Computed values

ordered Sc0.5In0.5N (P3m1), neutral Sc vacancy (VSc) (site 2 of 3), 36-atom cell, from the pure elements
functional: GGA-PBEsol
remark: doubtful
defect formation enthalpy ΔHf: 9.02 eV

Ba2IrO4 (barium iridium oxide) (I4/mmm), neutral interstitial Ba (Ba_i), 35-atom cell, from the pure elements
functional: GGA-PBE
remark: doubtful: it includes the strain energy of another functional's geometry
defect formation enthalpy ΔHf: 4.18 eV

SnGeSSe (R3m), neutral Ge vacancy, 28-atom cell, from the pure elements
functional: WC
remark: doubtful: it includes the strain energy of another functional's geometry
defect formation enthalpy ΔHf: 0.74 eV

novgorodovaite (CaCH2O3Cl), neutral Li interstitial (Li_i), 32-atom cell, from the pure elements
functional: LDA
remark: doubtful: it includes the strain energy of another functional's geometry
defect formation enthalpy ΔHf: -0.57 eV

SnSi7Ge8 (I-4m2), neutral Sn-on-Ge antisite (next to 3 Si and 1 Sn), 32-atom cell, from the pure elements
functional: LDA
defect formation enthalpy ΔHf: 0.63 eV

HfMoCN (P3m1), neutral N vacancy (VN), 36-atom cell, from the pure elements
functional: PET-OMat-S (machine-learned potential)
defect formation enthalpy ΔHf: 3.80 eV

Cd2ZnSeTe2 (P3m1), neutral Zn vacancy (VZn), 24-atom cell, from the pure elements
functional: PBE+D4
defect formation enthalpy ΔHf: 2.17 eV

ordered Sn0.5Ge0.5S0.5Se1.5 (P3m1), neutral antisite S on the Sn sublattice (SSn), 24-atom cell, from the pure elements
functional: PET-MAD-S 1.6+D3(BJ) (machine-learned potential)
defect formation enthalpy ΔHf: 2.67 eV

GaSe (gallium monoselenide), neutral Se vacancy (VSe) in a sheet, under -0.8% of biaxial strain in its plane, 36-atom cell, Ga-rich
functional: GGA-PBEsol
defect formation enthalpy ΔHf: 1.50 eV

ScBiAl2O6 (scandium bismuth aluminum oxide) (R3), neutral Sc vacancy (VSc), 40-atom cell, from the pure elements
functional: LAK
remark: doubtful: it includes the strain energy of another functional's geometry
defect formation enthalpy ΔHf: 11.19 eV

MnNiAl2 (P4/mmm), neutral Mn-on-Ni antisite, 32-atom cell, from the pure elements
functional: GGA-PBEsol
defect formation enthalpy ΔHf: 1.14 eV

GeSi2 (P-3m1), neutral Ge interstitial, under -1.2% of biaxial strain in the (0001) plane ({111} on the underlying cubic axes), 54-atom cell, Ge-rich
functional: LDA
remark: doubtful: it includes the strain energy of another functional's geometry
defect formation enthalpy ΔHf: 3.43 eV

ordered Cd0.5Zn0.5S (P3m1), neutral antisite Cd on the Zn sublattice (CdZn) (site 2 of 2), 32-atom cell, from the pure elements
functional: PET-OMat-S (machine-learned potential)
defect formation enthalpy ΔHf: 0.28 eV

α-elemental iron, neutral H interstitial (H_i), 32-atom cell, from the pure elements
functional: SevenNet-0 (machine-learned potential)
defect formation enthalpy ΔHf: 0.37 eV

ordered Ge1.5Si1.5N4 (R3), neutral N vacancy (VN) (next to 3 Ge), 28-atom cell, from the pure elements
functional: GGA-PBEsol
remark: doubtful
defect formation enthalpy ΔHf: 2.67 eV

Ag-Cu-Al compound Ag2CuAl2 (Immm), neutral antisite Cu on the Al sublattice (CuAl), 35-atom cell, from the pure elements
functional: LDA
remark: doubtful: it includes the strain energy of another functional's geometry
defect formation enthalpy ΔHf: 0.31 eV